First-principles data

When Hf-La-Mg-O-N glass (cation ratio Hf:La:Mg = 52:39:9, N/(N+O) = 0.35) is calculated with r2SCAN (remark: a learned potential made the glass), the static dielectric constant is 22.157.
When Sn0.43In0.31Ga0.14Zn0.12Ox glass is calculated with r2SCAN (remark: a learned potential made the glass), the static dielectric constant is 14.786.
When B0.55Mg0.29Ca0.16Ox glass is calculated with r2SCAN (remark: a learned potential made the glass), the static dielectric constant is 7.635.
We ran r2SCAN on hafnium silicon oxide glass (Si/(Hf+Si) = 0.29) (remark: a learned potential made the glass) and found that its static dielectric constant is 13.412.
We ran r2SCAN+rVV10 on As–Te–Se glass (13 at.% As, 39 at.% Te and 48 at.% Se) (remark: a learned potential made the glass) and found that its static dielectric constant is 27.2.
We ran r2SCAN on amorphous Sn44Ga29In27 oxide (remark: a learned potential made the glass) and found that its static dielectric constant is 14.577.
When silicon tellurium oxide glass (Si/(Si+Te) = 0.22) is calculated with r2SCAN (remark: a learned potential made the glass), the static dielectric constant is 16.931.
When Si-La-Ca-O-N glass (cation ratio Si:La:Ca = 60:21:19, N/(N+O) = 0.34) is calculated with r2SCAN (remark: a learned potential made the glass), the static dielectric constant is 12.122.
We ran r2SCAN on Hf0.53Al0.19Nb0.17Zr0.11Ox glass (remark: a learned potential made the glass) and found that its static dielectric constant is 18.027.
We ran r2SCAN on Ge–Te–Se glass (5 at.% Ge, 10 at.% Te and 85 at.% Se) (remark: a learned potential made the glass) and found that its static dielectric constant is 10.443.
When Al-Si-O-N glass (cation ratio Al:Si = 78:22, N/(N+O) = 0.2) is calculated with r2SCAN (remark: a learned potential made the glass), the static dielectric constant is 8.356.
When amorphous Si54Al28Ge18 oxide is calculated with r2SCAN (remark: a learned potential made the glass), the static dielectric constant is 5.065.
We ran r2SCAN on hafnium zirconium titanium oxide glass (Zr/(Hf+Zr+Ti) = 0.4, Ti/(Hf+Zr+Ti) = 0.13) (remark: a learned potential made the glass) and found that its static dielectric constant is 23.253.
When Ge–As–Se glass (29 at.% Ge, 38 at.% As and 33 at.% Se) is calculated with r2SCAN (remark: a learned potential made the glass), the static dielectric constant is 14.686.
We ran r2SCAN on amorphous Si84Ge16 oxide (remark: a learned potential made the glass) and found that its static dielectric constant is 4.299.
When amorphous Si36Zn34B30 oxide is calculated with r2SCAN (remark: a learned potential made the glass), the static dielectric constant is 6.235.
When Ge–Sb–Se–S glass (41 at.% Ge, 7 at.% Sb, 28 at.% Se and 24 at.% S) is calculated with r2SCAN (remark: a learned potential made the glass), the static dielectric constant is 18.794.
When Hf0.55Al0.27Si0.18Ox glass is calculated with r2SCAN (remark: a learned potential made the glass), the static dielectric constant is 12.649.
When Si-La-O-N glass (cation ratio Si:La = 63:37, N/(N+O) = 0.22) is calculated with r2SCAN (remark: a learned potential made the glass), the static dielectric constant is 13.192.
We ran r2SCAN on amorphous B67Si18Li15 oxide (remark: a learned potential made the glass) and found that its static dielectric constant is 4.260.
When SiLiOx glass (Si:Li = 95:5) is calculated with r2SCAN (remark: a learned potential made the glass), the static dielectric constant is 3.987.
When Si0.73B0.16Al0.11Ox glass is calculated with r2SCAN (remark: a learned potential made the glass), the static dielectric constant is 3.914.
When Ge–Te–S glass (40 at.% Ge, 39 at.% Te and 21 at.% S) is calculated with r2SCAN (remark: a learned potential made the glass), the static dielectric constant is 21.509.
When Zr0.4Hf0.32Al0.28Ox glass is calculated with r2SCAN (remark: a learned potential made the glass), the static dielectric constant is 18.692.
We ran r2SCAN on amorphous Ta69Ba18Bi13 oxide (remark: a learned potential made the glass) and found that its static dielectric constant is 18.896.
We ran r2SCAN on Ge–Se–S glass (16 at.% Ge, 57 at.% Se and 27 at.% S) (remark: a learned potential made the glass) and found that its static dielectric constant is 6.891.
When La-Zr-Hf-O-N glass (cation ratio La:Zr:Hf = 40:32:28, N/(N+O) = 0.22) is calculated with r2SCAN (remark: a learned potential made the glass), the static dielectric constant is 22.108.
When SiLiOx glass (Si:Li = 79:21) is calculated with r2SCAN (remark: a learned potential made the glass), the static dielectric constant is 4.795.
When Si-B-O-N glass (cation ratio Si:B = 81:19, N/(N+O) = 0.31) is calculated with r2SCAN (remark: a learned potential made the glass), the static dielectric constant is 4.925.
When Hf-Al-O-N glass (cation ratio Hf:Al = 57:43, N/(N+O) = 0.18) is calculated with r2SCAN (remark: a learned potential made the glass), the static dielectric constant is 15.863.
When amorphous Si23Ge14Se63 is calculated with r2SCAN (remark: a learned potential made the glass), the static dielectric constant is 8.036.
We ran r2SCAN on Ta0.53W0.24Si0.23Ox glass (remark: a learned potential made the glass) and found that its static dielectric constant is 12.835.